Calculated properties

Task: estimate the r2SCAN meta-GGA result for a hydrogen interstitial defect in RhCu3Be4 (space group P4/mmm).
Answer: single-atom hydrogen binding energy in the host -0.88 eV, relaxation volume Ω_rel of an interstitial hydrogen atom 3.3 Å^3 and difference in total cell magnetic moment (with minus without one interstitial H atom) 0.00 μ_B

Q: What does r2SCAN meta-GGA give for a hydrogen interstitial defect in LuNiGa4 (space group Cmcm)?
A: The single-atom hydrogen binding energy in the host is -0.63 eV, the relaxation volume Ω_rel of an interstitial hydrogen atom is 3.9 Å^3 and the difference in total cell magnetic moment (with minus without one interstitial H atom) is 0.00 μ_B.

Task: estimate the DFT-LDA result for a hydrogen interstitial defect in Mo4Be3B5 (space group P63/mmc).
Answer: single-atom hydrogen binding energy in the host -1.39 eV, relaxation volume Ω_rel of an interstitial hydrogen atom 2.7 Å^3 and difference in total cell magnetic moment (with minus without one interstitial H atom) 0.00 μ_B

Q: What does r2SCAN+rVV10 give for interstitial H in LiHg33Ga3Se36 (space group P31m)?
A: The single-atom hydrogen binding energy in the host is -0.50 eV, the relaxation volume Ω_rel of an interstitial hydrogen atom is -11.9 Å^3 and the difference in total cell magnetic moment (with minus without one interstitial H atom) is 0.00 μ_B.